Simulation summary

Compound & Space group & System & Functional & Remark & Result \\
\hline
aq. H$_{2}$O$_{2}$ oxidation of Cd(OH)(H$_{2}$O)$_{2}$-SH (Cd-S bond, CdS cluster model) & - & microsolvated by 3 additional H2O, c(etchant) = 1 mol/L, oxidation in multiple steps & LC-ωPBE-D3(BJ)/SMD//B3LYP-D4 & this method missed its lab check; the change with temperature is unreliable; the metal has fewer neighbors than in many solids, so may react far more easily than its film; the metal may hold too few waters; ωB97M-V's barriers on metals are below measured ones & decadic logarithm of the Eyring–Polanyi rate per bond in s⁻¹ at 80 °C with etchant at 1 mol dm⁻³ -11.1 \\
gaseous Ru(NH2)(hfac)(CO)2 & - & name: amidodicarbonyl(hexafluoroacetylacetonato)ruthenium & G0W0@ωB97X-D3(BJ)//ωB97X-D3(BJ) & not checked against measurements & binding energy of the occupied level numbered 25 from the HOMO, degenerate sets counted once 21.1 eV; binding energy of the occupied level numbered 26 from the HOMO, degenerate sets counted once 22.2 eV; binding energy of the occupied level numbered 27 from the HOMO, degenerate sets counted once 23.9 eV; binding energy of the occupied level numbered 28 from the HOMO, degenerate sets counted once 24.7 eV; binding energy of the occupied level numbered 29 from the HOMO, degenerate sets counted once 25.7 eV; binding energy of the occupied level numbered 30 from the HOMO, degenerate sets counted once 26.0 eV \\
amorphous InGaZnO_x (In/Ga/Zn molar ratio 2/1/3) & - & O atom (of a hydroxyl; neighbours In at 2.16 Å (which has 6 O), In at 2.22 Å (5 O), Zn at 2.28 Å (5 O); H at 0.964 Å; 0.96 Å from the defect) at interstitial H (charge +1; as a hydroxyl; nearest metals In at 2.7 Å, In at 2.8 Å, Zn at 2.8 Å, Zn at 2.8 Å and Ga at 3.1 Å) & r2SCAN with a full core hole & such values missed their lab check; a learned potential made the glass; includes a lasting rearrangement of the glass & O K-edge onset energy relative to that of the same atom in the defect-free cell 1.74 eV; O K-edge XAS centroid shift vs. the same atom in the defect-free structure 1.14 eV \\
α-cristobalite SiO$_{2}$(101) with 4.9 Q3 silanols (single Si-OH) per nm² & - & reaction O-VOCl2* + H2O → O-VCl2(OH)2* (addition across a double bond; following O-H* + VOCl3 → O-VOCl2* + HCl; the grafted V is bonded to one O of the surface), 1.63 nm² surface cell & r2SCAN+rVV10 & not checked against measurements & activation energy from the adsorbed state 1.06 eV; transition-state energy relative to the separated reactants 0.32 eV; activation energy of the reverse reaction 0.03 eV \\
reaction Rh(acac)(cod)* → Rh(CH3C(O)CHC(CH2)O)(cod)* + H* on Rh(211) precovered with 7.9 O per nm² & - & 1.78 nm² cell, acac: acetylacetonate, cod: 1,5-cyclooctadiene & harmonic transition-state theory on optB88-vdW//rev-vdW-DF2 & the same calculation in rev-vdW-DF2 missed its lab check on clean surfaces' barriers; the surface itself rearranges; may be too fast, as any rise to the separated fragments isn't counted & log10(k$_{1}$/s⁻¹), forward step, T = 200 °C -1.5; log10(k$_{1}$/s⁻¹), forward step, T = 300 °C 1.0; log10(k$_{1}$/s⁻¹), forward step, T = 400 °C 2.8 \\
monolayer WSe2 on a polar monolayer of α-In2Se3-type Ga2Se3 & - & 2×2 on √3×√3 cells, rotated by 30°, the polar layer strained to fit, the polar layer's dipole away from WSe2, which lies on its sixfold side & HSE06-D3(BJ) on r2SCAN+rVV10 geometries & not checked against measurements & step in the planar-averaged electrostatic potential, upper vacuum minus lower -1.222 V \\
InSb:Be (F-43m, N_Be = 4.5×10²⁰ cm⁻³, 3.12% of In sites) & - & ordered doping with neutral centers, lattice parameters constrained to undoped r2SCAN+rVV10 values, excluding spin-orbit coupling & DFT (r2SCAN) & not checked against measurements & rms hole–impurity matrix element times supercell volume at momentum transfer 0.48 Å⁻¹, 0.25 eV from the band edge 42 eV Å³ \\
Ga1 Sb1 & F-43m, #216 & Te substituting for Sb at the Sb core of a 90° Shockley partial, Burgers vector 1/6⟨112⟩, line along ⟨110⟩, glide plane (111), core structure: glide set, with the double-period reconstruction, one defect per 17.3 Å of line & HSE06 on r2SCAN geometries & the same calculation in r2SCAN missed its lab check in Si; includes the potential of a charged line, which depends on the cell; an electronic state is unsure & E$_{b}$ to the dislocation (E$_{b}$ > 0 attractive), E$_{F}$ at midgap, q$_{core}$ = -1, q$_{bulk}$ = +1 0.51 eV \\